Computed values

CSi2O6 [C222, #21]; GGA-PBEsol; theoretical E_gap: 5.8 eV
CdCs2SeSO6 [R3m, #160], under 1.5 GPa pressure; HSE06@PBE; theoretical E_gap: 4.8 eV
K3As [Fm-3m, #225]; GGA-PBEsol; theoretical E_gap: 0.7 eV
Ti2SrBaO6 [Pm, #6], +2.4% biaxial strain parallel to (001); GGA-PBEsol; theoretical E_gap: 1.8 eV; vs observed: Ba0.5Sr0.5TiO3 (alloy, Pm-3m): optical gap 3.96 eV (film)
WS2 [P63/mmc, #194], +1.5% biaxial strain parallel to (0001); GW (G0W0 from PBE); theoretical E_gap: 1.4 eV; vs observed: unstrained WS2 (P63/mmc): band gap 1.4 eV (indirect, bulk)
GeSi5 [Pm, #6], +1.2% shear deformation between [010] and [001]; HSE06@PBE; theoretical E_gap: 1.0 eV
NiPt2Co [Pmmm, #47]; DFT-LDA; theoretical E_gap: 0.0 eV
Bi4Sb2Te9 [C2/m, #12], +3% biaxial strain parallel to (001); PBE+D3(BJ); theoretical E_gap: 0.0 eV